When a neutral missing Al atom (site 3 of 4) in InAl2N3 in No. 156 (48-atom supercell, referenced to the pure elements) is calculated with AM05 (remark: doubtful: it includes the strain energy of another functional's geometry), the E_form is 8.98 eV. We ran GGA-PBE on CsRb in P4/mmm and found that its unit-cell edge length a is 5.302 Å, its c lattice constant is 7.337 Å, its volumetric mass density is 1.758 g/cm³, its mean nearest-neighbour (NN) spacing is 5.245 Å and its minimum atomic pair distance r_min is 5.245 Å. When ordered Ga0.5Al0.5As(11-20) surface in No. 156 (thickness t = 6.0 Å) is calculated with WC (remark: doubtful: it includes the strain energy of another functional's geometry), the specific surface energy is 0.74 J/m². When a neutral missing Zn atom (site 1 of 2) in ordered Mg0.5Cd0.25Zn0.25O in No. 1 (32-atom supercell, referenced to the pure elements) is calculated with DFT-LDA (remark: doubtful: it includes the strain energy of another functional's geometry), the E_form is 6.72 eV. We ran GGA-PBE on La2CuSi(110) surface in No. 123 (thickness t = 5.1 Å) and found that its DOS within ~0.2 eV of EF is 1.034 states/eV per atom. When a neutral O vacancy (site 6 of 6) in MgZnO2 in P3m1 (36-atom cell) is calculated with GGA-PBE, the average outward relaxation of the first-neighbor shell around the defect is -0.118 Å and the largest displacement of a host atom is 0.181 Å. We ran PBEsol+D3 on ordered K0.5Li0.5BiO3 in No. 155 and found that its E_form is -1.12 eV atom⁻¹. When a sheet of TiSnS2Se2 in Pm (2 layers) is calculated with PBE+D3(BJ), the mean nearest-neighbour (NN) spacing is 2.507 Å, the geometric thickness (center to center of the outermost atoms) is 8.952 Å and the average interlayer distance d is 5.930 Å. When CoCu2(11-20) surface in No. 164 (thickness t = 5.0 Å) is calculated with GGA-PBE, the magnetic moment per atom is 0.58 μB per atom. We ran TPSS on InGaZnO4(11-20) surface in No. 160 (thickness t = 5.0 Å) (remark: doubtful: the cells may differ in a second way, such as a distortion that only some of them made, so their differences needn't come from the stated change) and found that its ionization potential (IP) is 5.76 eV. We ran optB88-vdW on zinc blende ZnS(110) surface (thickness t = 15.1 Å) and found that its calculated Eg is 2.27 eV. As measured, bulk ZnS (zincblende, F-43m) has a band gap of 3.54 eV (300 K, direct). We ran TPSS on CuZnS2 in P-4m2 and found that its DOS within ~0.4 eV of EF is 0.590 states/eV per atom.